DFT results

Calculations on trigonal TiZr2Pb3O9 (P3m1) with r2SCAN yield a static permittivity of 118.0.
Calculations on Ra3Mo2O9 (R-3c) with r²SCAN+U yield a static permittivity of 16.5.
With r2SCAN, we obtain for monoclinic HfMgNd2O6 (P2_1/c) a static permittivity of 20.6.
With r2SCAN, we obtain for double perovskite Ba2MgWO6 (Fm-3m) a static permittivity of 20.5. As measured, Ba2MgWO6 (Fm-3m) has a static permittivity of 20 (perovskite, ceramic, microwave frequency).
With HSE06, we obtain for orthorhombic AlInZnO4 (Cmcm) a static permittivity of 11.5.
Calculations on Ca2YGa3HfSi2O14 (C2) with HSE06 yield a static permittivity of 15.0.
Calculations on trigonal TiLaSbO6 (P312) with HSE06 yield a static permittivity of 21.2.
Calculations on orthorhombic ZrAcO2N (Pnma) with r2SCAN yield a static permittivity of 112.4.